Calculated properties

crystal  symmetry  case  method  remark  result
intermetallic MgYSc2Zn4  R-3m  -  hybrid DFT (HSE06)  -  c33 109.3 GPa; c44 34.38 GPa; ν_VRH 0.276
Nb2GeO6  Cc  -  DFT (r2SCAN)  -  heat of formation -2.53 eV/atom
Ga2Al4N3P3  Cm  neutral P-on-Ga antisite (4-fold site), 24-atom cell, from the pure elements  hybrid DFT (HSE06)  doubtful: it includes the strain energy of another functional's geometry  E_f 2.34 eV
indium bismuth telluride (In4BiTe3)  I4/mmm  neutral Te_Bi defect, supercell size: 32 atoms  MS-PBEl  -  mean density of states in a window of roughly ±0.4 eV centred on E_F 0.377 states/eV per atom
niobium molybdenum selenide (NbMo2Se6)  Cm  sheet, layer count 2  HSEsol  -  mean density of states in a window of roughly ±0.2 eV centred on E_F 0.352 states/eV per atom
intermetallic Pd2Mn3Ni2  Fmm2  -  DFT (PBEsol)  doubtful  lattice parameter a 3.748 Å; lattice constant b 3.749 Å; unit cell dimension c 24.54 Å; density 9.538 g/cm³; average distance from each atom to its closest neighbor 2.501 Å; mean bond length at the Mn site for 12-fold coordination 2.591 Å
Nb4AsP3  Pmm2  neutral As vacancy (site 1 of 2), 32-atom cell  hybrid DFT (HSE06)  -  computed occupied-unoccupied gap 0.000 eV
PbCd3SSe3  Pmm2  neutral Pb_S defect, relative to the pure elements, supercell of 32 atoms  hybrid DFT (HSE06)  -  E_f 2.92 eV
intermetallic Hf3Zr2Mn  Cmmm  (100) face, t_film = 9.7 Å  DFT (r2SCAN)  -  average distance from each atom to its closest neighbor 2.729 Å; slab thickness between the outermost nuclei 7.921 Å; closest atom–atom distance 2.486 Å
ordered GaAs0.625Sb0.375  P-4  neutral Sb_As defect (site 1 of 4), relative to the pure elements, supercell of 32 atoms  DFT (r2SCAN)  -  E_f 0.57 eV
ordered CdTe0.375Se0.5S0.125  P3m1  -  DFT (r2SCAN)  -  hole eff. mass (directional harmonic avg.) 0.270 m_0; energy relative to the composition-weighted average of Cd2SeS and Cd2TeSe in their P3m1 forms 2.251 meV/atom
CaHfIr  P4/nmm  (100) surface, 4.5 Å film  TM  -  workfunction 2.71 eV
Na2PdNiO4  P2/m  -  DFT (r2SCAN)  -  mean density of states in a window of roughly ±0.4 eV centred on E_F 0.185 states/eV per atom; spin polarization around the Fermi energy 21.62 %; highest spin magnetic moment among all atomic sites 1.656 μB
SbGaO3  Cm  -  DFT (r2SCAN)  -  volume 13.1 Å³/atom
Ga2SeS  Pm  sheet, 2 layers  rVV10  -  computed minimum vertical band gap 1.415 eV
SrNb5O8  P4/m  neutral O vacancy (site 2 of 2), 28-atom cell  DFT (r2SCAN)  -  mean density of states in a window of roughly ±0.4 eV centred on E_F 0.198 states/eV per atom